[r2SCAN+U] MnAm(SeO₃)₂Cl [No. 2]: absolute value of the nuclear quadrupole coupling constant of chlorine = 3.84 MHz, highest nuclear quadrupole resonance frequency of chlorine = 2.21 MHz